Computed values

r²SCAN + spin-orbit coupling gives Fe2Al [Pnma, orthorhombic] a magnetic anisotropy constant of 0.55 MJ/m³, a magnetic anisotropy energy of 0.064 meV per magnetic atom, a magnetic anisotropy field of 0.90 T, a magnetic hardness parameter of 0.54, a bound on the energy product of 462 kJ/m³ and a spin magnetisation of 1.52 T.
r2SCAN meta-GGA gives Sc2Si3 [Fdd2, orthorhombic] an elastic constant (C11) of 212 GPa, an elastic constant (C12) of 59.9 GPa, an elastic constant (C13) of 67.0 GPa, an elastic constant (C22) of 179 GPa, an elastic constant (C23) of 80.0 GPa and an elastic constant (C33) of 169 GPa.